According to PBE, InGaAlP3 (space group Imm2) (+2% biaxial strain in the (001) plane, other dimensions held) has a lowest optical phonon at the zone centre (negative if imaginary) of 76.91 cm⁻¹.

At the revPBE level, hcp cobalt metal shows a lowest optical phonon at the zone centre (negative if imaginary) of 138.5 cm⁻¹.

According to PET-MAD-S 1.6 (machine-learned potential), Nb2CN (space group R-3m) (ε = +1.6% along [0001], all other strain components zero) has a lowest optical phonon at the zone centre (negative if imaginary) of 151.6 cm⁻¹.

At the WC level, Sn2SSe (space group P4/mmm) (uniaxial [100] strain of -0.8%) shows a lowest optical phonon at the zone centre (negative if imaginary) of -54.39 cm⁻¹.